Calculated properties

Calculations on conduction-band electrons in orthorhombic magnesium tin nitride with HSE06 with spin–orbit coupling yield a Seebeck coefficient S at T = 600 K and doping concentration 1e+18 cm⁻³ of -379 μV K⁻¹, a Seebeck coefficient S at T = 600 K and doping concentration 1e+19 cm⁻³ of -192 μV K⁻¹ and a Seebeck coefficient S at T = 600 K and doping concentration 1e+20 cm⁻³ of -61 μV K⁻¹. Calculations on holes in In2AlP3 [I-4m2] with HSE06 with spin–orbit coupling yield a Seebeck coefficient S at T = 600 K and doping concentration 1e+18 cm⁻³ of 595 μV K⁻¹, a Seebeck coefficient S at T = 600 K and doping concentration 1e+19 cm⁻³ of 398 μV K⁻¹, a Seebeck coefficient S at T = 600 K and doping concentration 1e+20 cm⁻³ of 218 μV K⁻¹ and a Seebeck coefficient S at T = 600 K and doping concentration 1e+21 cm⁻³ of 92 μV K⁻¹. Calculations on holes in weberite-type calcium pyroantimonate with r2SCAN with spin–orbit coupling yield a Seebeck coefficient S at T = 600 K and doping concentration 1e+18 cm⁻³ of 758 μV K⁻¹, a Seebeck coefficient S at T = 600 K and doping concentration 1e+19 cm⁻³ of 559 μV K⁻¹, a Seebeck coefficient S at T = 600 K and doping concentration 1e+20 cm⁻³ of 362 μV K⁻¹ and a Seebeck coefficient S at T = 600 K and doping concentration 1e+21 cm⁻³ of 172 μV K⁻¹. With r2SCAN with spin–orbit coupling, we obtain for holes in magnesium metagermanate [P21/m] a Seebeck coefficient S at T = 600 K and doping concentration 1e+18 cm⁻³ of 850 μV K⁻¹, a Seebeck coefficient S at T = 600 K and doping concentration 1e+19 cm⁻³ of 652 μV K⁻¹, a Seebeck coefficient S at T = 600 K and doping concentration 1e+20 cm⁻³ of 454 μV K⁻¹ and a Seebeck coefficient S at T = 600 K and doping concentration 1e+21 cm⁻³ of 258 μV K⁻¹. Calculations on electrons in Hg2CdTe2S [Cmc21] with HSE06 with spin–orbit coupling yield a Seebeck coefficient S at T = 600 K and doping concentration 1e+18 cm⁻³ of -222 μV K⁻¹ and a Seebeck coefficient S at T = 600 K and doping concentration 1e+19 cm⁻³ of -87 μV K⁻¹. Calculations on electrons in Li5NCl2 [R-3m] with HSE06 with spin–orbit coupling yield a Seebeck coefficient S at T = 600 K and doping concentration 1e+18 cm⁻³ of -596 μV K⁻¹, a Seebeck coefficient S at T = 600 K and doping concentration 1e+19 cm⁻³ of -399 μV K⁻¹, a Seebeck coefficient S at T = 600 K and doping concentration 1e+20 cm⁻³ of -211 μV K⁻¹ and a Seebeck coefficient S at T = 600 K and doping concentration 1e+21 cm⁻³ of -70 μV K⁻¹. With r2SCAN with spin–orbit coupling, we obtain for conduction-band electrons in MoAlB MAB phase (remark: The undoped crystal's own electrons and holes change the coefficient by 10 μV/K or more up to 10²¹ per cm³ at 300 K, up to 10²¹ at 600 K and up to 10²¹ at 900 K, and the second set's often at heavier doping and lower temperature too. Those values hang on the overlap, and on giving electrons and holes the same relaxation time. r2SCAN can close a real gap. HSE06 gives these bands no gap) a Seebeck coefficient S at T = 600 K and doping concentration 1e+18 cm⁻³ of -18 μV K⁻¹, a Seebeck coefficient S at T = 600 K and doping concentration 1e+19 cm⁻³ of -18 μV K⁻¹, a Seebeck coefficient S at T = 600 K and doping concentration 1e+20 cm⁻³ of -18 μV K⁻¹ and a Seebeck coefficient S at T = 600 K and doping concentration 1e+21 cm⁻³ of -18 μV K⁻¹. With HSE06 with spin–orbit coupling, we obtain for conduction-band electrons in magnesium monosulfide [F-43m] a Seebeck coefficient S at T = 600 K and doping concentration 1e+18 cm⁻³ of -418 μV K⁻¹, a Seebeck coefficient S at T = 600 K and doping concentration 1e+19 cm⁻³ of -228 μV K⁻¹ and a Seebeck coefficient S at T = 600 K and doping concentration 1e+20 cm⁻³ of -102 μV K⁻¹.